Task: estimate the DFT-HSE06 result for Zn$_{2}$AlNO$_{2}$ (Cmc2$_{1}$, orthorhombic).
Answer: formation energy -1.61 eV/atom

Q: What does r2SCAN+rVV10 give for Sr$_{4}$Br$_{3}$ClI$_{4}$ (P1, triclinic)?
A: The formation energy is -2.42 eV/atom.

Q: What does SCAN give for SnSe2 (Fd-3m) (remark: doubtful: it includes the strain energy of another functional's geometry)?
A: The formation energy is -0.33 eV/atom.
In experiments on SnSe2 (P-3m1), the formation enthalpy is -124.7 kJ/mol (298 K).

Q: What does DFT-PBEsol give for BaPt$_{3}$Cu$_{2}$ (P6/mmm, hexagonal)?
A: The formation energy is -0.48 eV/atom.

Q: What does DFT-PBEsol give for MgTiAg$_{4}$ (Cmmm, orthorhombic)?
A: The formation energy is -0.10 eV/atom.

Q: What does DFT-HSE06 give for Ta2CrMn2Co (C2/m)?
A: The formation energy is 0.75 eV/atom.

Q: What does DFT-r2SCAN give for CaRhAl (P-62m)?
A: The formation energy is -0.65 eV/atom.

Q: What does DFT-r2SCAN give for MoCu2Al (P63/mmc)?
A: The formation energy is 0.17 eV/atom.

Q: What does DFT-PBEsol give for NaBa2SbO (P4/mmm)?
A: The formation energy is -1.55 eV/atom.

Task: estimate the PET-OMat-S+D3(BJ) (machine-learned potential) result for CuZnAlSe$_{3}$ (Cm, monoclinic).
Answer: formation energy -0.59 eV/atom

Task: estimate the DFT (LDA) result for KLiSnS2 (C2/m) (remark: doubtful: it includes the strain energy of another functional's geometry).
Answer: formation energy -1.01 eV/atom

Task: estimate the DFT-r2SCAN result for Ga4AlPN3Sb (Cm).
Answer: formation energy -0.29 eV/atom